Calculated properties

1. In5AlP6 (space group P3m1), keeping the In5AlAs6 lattice: PBEsol lowest optical phonon at the zone centre (negative if imaginary) 36.00 cm⁻¹